Simulation summary

| Formula | Symmetry | System | Functional | Remark | Electronic DOS in a window of about ±0.4 eV centered on the Fermi energy [states/eV per atom] |
|---|---|---|---|---|---|
| HfO4V | Pc | no spin | DFT-PBEsol | doubtful | 0.571 |
| CN2Nb3 | Pmmn | -1% biaxial strain in the (001) plane | WC | - | 0.451 |